According to r2SCAN+rVV10 with HSE06 band edges, a monoclinic HfTe3(10-1) contact on zinc-blende BN(110) (remark: this method failed a lab check: a barrier's change between two metals on one substrate) has an electron barrier of 2.46 eV and a hole barrier of 3.33 eV.

According to r2SCAN+rVV10 with HSE06 band edges, Ag(001) on SrHfO3(001) (orthorhombic perovskite type) has an electron barrier of 2.39 eV.

At the r2SCAN+rVV10 with HSE06 band edges level, a cubic LaSn3(111) contact on rhombohedral InSe(0001) (remark: this method failed a lab check: a barrier's change between two metals on one substrate) shows an electron barrier of -0.344 eV and a hole barrier of 1.47 eV.

At the r2SCAN+rVV10 with HSE06 band edges level, a C11b TaNi2(110) contact on cubic K2O(111) (remark: this method failed a lab check: a barrier's change between two metals on one substrate) shows an electron barrier of -0.222 eV and a hole barrier of 3.44 eV.

According to r2SCAN+rVV10 with HSE06 band edges, Ag(111) on ZrO2(110) (polar orthorhombic hafnia structure) has an electron barrier of 2.32 eV.

According to r2SCAN+rVV10 with HSE06 band edges, a tetragonal ZrAl3(001) contact on CrVO4-type InVO4(011) (remark: this method failed a lab check: a barrier's change between two metals on one substrate) has an electron barrier of 0.880 eV and a hole barrier of 3.77 eV.

At the r2SCAN+rVV10 with HSE06 band edges level, a D8m W5Si3(100) contact on cubic SrSe(100) (remark: this method failed a lab check: a barrier's change between two metals on one substrate) shows an electron barrier of 1.25 eV and a hole barrier of 1.69 eV.

According to r2SCAN+rVV10 with HSE06 band edges, a tetragonal Mo3B2(110) contact on trigonal HfS2(0001) (remark: this method failed a lab check: a barrier's change between two metals on one substrate) has an electron barrier of 0.215 eV and a hole barrier of 1.63 eV.

At the r2SCAN with HSE06 band edges level, the Cu/BeTe(001) metal-semiconductor junction (remark: this method failed a lab check: a barrier's change between two contacts on one III–V crystal; this method failed a lab check: a barrier's change between two nitrides or other such compounds on Si or Ge) shows an electron barrier of 1.77 eV and a hole barrier of 0.641 eV.

According to r2SCAN with HSE06 band edges, the Fe5Si3/Si(111) metal-semiconductor junction has an electron barrier of 0.508 eV and a hole barrier of 0.611 eV.

At the r2SCAN+rVV10 with HSE06 band edges level, TiN(110)/1L SnSe (remark: the sheet didn't stay whole; this method failed a lab check: a barrier's change between two contacts, against spectra) shows an electron barrier of 0.714 eV and a hole barrier of 0.832 eV.

According to r2SCAN+rVV10 with HSE06 band edges, In(101) on Sc2O3(110) (bixbyite type) has an electron barrier of 1.83 eV.